First-principles data

| formula | space group | system | theory | remark | result |
|---|---|---|---|---|---|
| Mo | Im-3m | pair of substitutional titanium (replacing molybdenum) and interstitial nitrogen atoms, supercell of 108 sites, pair distance 3.52 Å, 2 shared host neighbours, N with 6 neighbouring Mo | r2SCAN meta-GGA | not checked against measurements; the interaction reaches far, so further shells and periodic images may matter | E_b (positive if bound) 0.085 eV |
| Cu | Fm-3m | substitutional Ti-S pair (both on Cu sites), 108 atoms in the defect-free supercell | RPBE on rescaled r2SCAN geometries | the same calculation in r2SCAN missed its lab check on indium's pairs in Cu and Ag | binding energy of the lowest-energy configuration found (positive = attractive) 0.366 eV |
| one K atom on free-standing monolayer 1T-SnS2 with two S vacancies, one in each face and as close as they can be | - | - | r2SCAN+rVV10 | this method missed its lab check | adsorption energy at the most stable site, relative to the isolated atom (positive = bound) 2.82 eV; energy at the most stable site relative to bulk K -1.90 eV; most favorable site energy, adatom on the perfect sheet as reference -0.08 eV |
| one Nb atom on free-standing monolayer h-BN with a single N vacancy | - | - | RPBE on r2SCAN+rVV10 geometries | the same calculation in r2SCAN+rVV10 missed its lab check; a lower state that displaces an atom of the sheet isn't counted | adsorption energy at the most stable site, relative to the isolated atom (positive = bound) 3.47 eV; most favorable site energy, adatom on the perfect sheet as reference -3.00 eV |
| Al | Fm-3m | Cu-S complex (substitutional Cu and off-center substitutional S on two Al sites), supercell of 108 sites, pair distance 3.11 Å, ideal sites 2.82 Å apart, no shared host neighbours, S with 3 neighbouring Al | r2SCAN meta-GGA | this method missed its lab check on indium's pairs in Cu and Ag; may include binding to the vacancy beside S; may not be converged with the k-mesh | E_b (positive if bound) 0.063 eV |
| one Sb atom on free-standing pristine monolayer 1T-PtSe2 | - | - | HSE06+rVV10 on r2SCAN+rVV10 geometries | the same calculation in r2SCAN+rVV10 missed its lab check; may not be converged; a lower state that displaces an atom of the sheet isn't counted | adsorption energy at the most stable site, relative to the isolated atom (positive = bound) 1.22 eV |
| one Co atom on free-standing monolayer 1H-WS2 with a vacancy of one W and all its six S neighbours | - | - | HSE06+rVV10 on r2SCAN+rVV10 geometries | the same calculation in r2SCAN+rVV10 missed its lab check; the empty opening is metastable | adsorption energy at the most stable site, relative to the isolated atom (positive = bound) 5.33 eV; most favorable site energy, adatom on the perfect sheet as reference -4.19 eV |
| Bi/1T-ZrS2 monolayer with one upper-face S monovacancy (one Bi atom, no substrate) | - | - | r2SCAN+rVV10 | this method missed its lab check; may not be converged | adsorption energy at the most stable site, relative to the isolated atom (positive = bound) 2.61 eV; ΔE_TS for atom permeation, referenced to the gas-phase atom 1.33 eV; energy at the most stable site relative to bulk Bi -0.06 eV; formation energy of the pass-through transition state, referenced to bulk Bi 3.87 eV; most favorable site energy, adatom on the perfect sheet as reference -2.16 eV; energy difference between the penetration transition state and an adatom on the pristine sheet, positive if the transition state is higher 1.77 eV |
| one Pt atom on free-standing monolayer h-BN with a four-atom hole (one N and its three neighbours) whose 6 rim atoms each carry one H | - | - | rev-vdW-DF2 on r2SCAN+rVV10 geometries | the same calculation in r2SCAN+rVV10 missed its lab check | adsorption energy at the most stable site, relative to the isolated atom (positive = bound) 2.01 eV; ΔE_TS for atom permeation, referenced to the gas-phase atom -0.94 eV; most favorable site energy, adatom on the perfect sheet as reference -0.23 eV; energy difference between the penetration transition state and an adatom on the pristine sheet, positive if the transition state is higher 0.84 eV |
| single Ti adatom on free-standing monolayer h-BN with one B monovacancy under 2% biaxial tensile strain | - | - | RPBE on r2SCAN+rVV10 geometries | the same calculation in r2SCAN+rVV10 missed its lab check | adsorption energy at the most stable site, relative to the isolated atom (positive = bound) 11.04 eV; ΔE_TS for atom permeation, referenced to the gas-phase atom -9.91 eV; most favorable site energy, adatom on the perfect sheet as reference -10.57 eV; energy difference between the penetration transition state and an adatom on the pristine sheet, positive if the transition state is higher -9.44 eV |
| single Ir adatom on a free-standing pristine 1T-PtSe2 monolayer | - | - | rev-vdW-DF2 on r2SCAN+rVV10 geometries | the same calculation in r2SCAN+rVV10 missed its lab check; may not be converged; a lower state that displaces an atom of the sheet isn't counted | adsorption energy at the most stable site, relative to the isolated atom (positive = bound) 4.79 eV |
| Mn single atom + 21.8° 5/7 tilt GB (B-B bonds) in free-standing h-BN monolayer | - | - | RPBE on r2SCAN+rVV10 geometries | the same calculation in r2SCAN+rVV10 missed its lab check | adsorption energy at the most stable site, relative to the isolated atom (positive = bound) 0.02 eV; ΔE_TS for atom permeation, referenced to the gas-phase atom 1.93 eV; most favorable site energy, adatom on the perfect sheet as reference -0.09 eV; energy difference between the penetration transition state and an adatom on the pristine sheet, positive if the transition state is higher 1.86 eV |
| single Mn atom on freestanding graphene with a H-terminated four-atom hole (one C and its three neighbours), one H on each of 6 rim atoms | - | - | RPBE on r2SCAN+rVV10 geometries | the same calculation in r2SCAN+rVV10 missed its lab check | adsorption energy at the most stable site, relative to the isolated atom (positive = bound) 0.59 eV; ΔE_TS for atom permeation, referenced to the gas-phase atom 0.05 eV; most favorable site energy, adatom on the perfect sheet as reference -0.83 eV; energy difference between the penetration transition state and an adatom on the pristine sheet, positive if the transition state is higher -0.19 eV |
| single Nb atom on freestanding pristine hexagonal bilayer SiO2 | - | - | r2SCAN+rVV10 | this method missed its lab check | adsorption energy at the most stable site, relative to the isolated atom (positive = bound) 1.02 eV; ΔE_TS for atom permeation, referenced to the gas-phase atom 0.22 eV; energy at the most stable site relative to bulk Nb 5.74 eV; formation energy of the pass-through transition state, referenced to bulk Nb 6.98 eV |
| one Cr atom on a free-standing 1H-MoS2 sheet with an O impurity on one S site of the upper surface | - | - | rev-vdW-DF2 on r2SCAN+rVV10 geometries | the same calculation in r2SCAN+rVV10 missed its lab check | adsorption energy at the most stable site, relative to the isolated atom (positive = bound) 1.63 eV; most favorable site energy, adatom on the perfect sheet as reference -0.24 eV |
| one Cu adatom on unsupported graphene with a double vacancy whose 4 dangling bonds are each capped by one H | - | - | RPBE on r2SCAN+rVV10 geometries | the same calculation in r2SCAN+rVV10 missed its lab check | adsorption energy at the most stable site, relative to the isolated atom (positive = bound) 0.38 eV; ΔE_TS for atom permeation, referenced to the gas-phase atom 0.75 eV; most favorable site energy, adatom on the perfect sheet as reference -0.48 eV; energy difference between the penetration transition state and an adatom on the pristine sheet, positive if the transition state is higher 0.64 eV |
| one Pt atom on free-standing pristine monolayer GaS | - | - | r2SCAN+rVV10 | this method missed its lab check | adsorption energy at the most stable site, relative to the isolated atom (positive = bound) 5.23 eV; ΔE_TS for atom permeation, referenced to the gas-phase atom -2.62 eV; energy at the most stable site relative to bulk Pt 0.88 eV; formation energy of the pass-through transition state, referenced to bulk Pt 3.49 eV |
| single Mg atom on freestanding monolayer 1H-TaS2 with a V_Ta defect | - | - | r2SCAN+rVV10 on rev-vdW-DF2 geometries | this method missed its lab check; noisy, as this method makes the sheet falsely magnetic | adsorption energy at the most stable site, relative to the isolated atom (positive = bound) 5.55 eV; most favorable site energy, adatom on the perfect sheet as reference -2.88 eV |
| single Ca atom on freestanding monolayer h-BN with one B vacancy | - | - | RPBE on r2SCAN+rVV10 geometries | the same calculation in r2SCAN+rVV10 missed its lab check | adsorption energy at the most stable site, relative to the isolated atom (positive = bound) 6.64 eV; ΔE_TS for atom permeation, referenced to the gas-phase atom -3.48 eV; most favorable site energy, adatom on the perfect sheet as reference -6.73 eV; energy difference between the penetration transition state and an adatom on the pristine sheet, positive if the transition state is higher -3.58 eV |
| isolated Fe atom on a suspended pristine 1H-NbS2 monolayer | - | - | rev-vdW-DF2 | the same calculation in r2SCAN+rVV10 missed its lab check | adsorption energy at the most stable site, relative to the isolated atom (positive = bound) 4.71 eV; ΔE_TS for atom permeation, referenced to the gas-phase atom -2.39 eV; energy at the most stable site relative to bulk Fe 0.32 eV; formation energy of the pass-through transition state, referenced to bulk Fe 2.64 eV |
| single Y atom on free-standing ML 1H-TaS2 with one empty S column | - | - | rev-vdW-DF2 | the same calculation in r2SCAN+rVV10 missed its lab check; a lower state that displaces an atom of the sheet isn't counted | adsorption energy at the most stable site, relative to the isolated atom (positive = bound) 6.38 eV; energy at the most stable site relative to bulk Y -2.15 eV; most favorable site energy, adatom on the perfect sheet as reference 0.28 eV |
| one Mo atom on free-standing monolayer h-BN with a single B vacancy, at 4% biaxial tension | - | - | rev-vdW-DF2 on r2SCAN+rVV10 geometries | the same calculation in r2SCAN+rVV10 missed its lab check | adsorption energy at the most stable site, relative to the isolated atom (positive = bound) 10.01 eV; ΔE_TS for atom permeation, referenced to the gas-phase atom -9.01 eV; most favorable site energy, adatom on the perfect sheet as reference -9.73 eV; energy difference between the penetration transition state and an adatom on the pristine sheet, positive if the transition state is higher -8.73 eV |
| Li/1T-PtSe2 monolayer with one upper-face Se monovacancy (one Li atom, no substrate) | - | - | rev-vdW-DF2 on r2SCAN+rVV10 geometries | the same calculation in r2SCAN+rVV10 missed its lab check | adsorption energy at the most stable site, relative to the isolated atom (positive = bound) 2.66 eV; ΔE_TS for atom permeation, referenced to the gas-phase atom -1.48 eV; most favorable site energy, adatom on the perfect sheet as reference -0.65 eV; energy difference between the penetration transition state and an adatom on the pristine sheet, positive if the transition state is higher 0.53 eV |
| one Ti atom on free-standing pristine graphene, at 6% biaxial tension | - | - | r2SCAN+rVV10 | this method missed its lab check | adsorption energy at the most stable site, relative to the isolated atom (positive = bound) 2.25 eV; ΔE_TS for atom permeation, referenced to the gas-phase atom 2.14 eV; energy at the most stable site relative to bulk Ti 2.63 eV; formation energy of the pass-through transition state, referenced to bulk Ti 7.02 eV |